Task: estimate the optB88-vdW//PBE0-D3(BJ) result for the gas-phase reaction BHI2 → BI + HI (remark: the same calculation in ωB97M-V missed its lab check on main-group barriers; the saddle lies below the separated products).
Answer: activation enthalpy ΔH‡ at 298 K, one step 327.6 kJ mol⁻¹